Formula	Space group	Case	Functional	Calculated band-gap energy [eV]
ordered In₀.₅Ga₀.₅Se	No. 160	freestanding sheet, 1L nanosheet	HSE06@PBE	2.35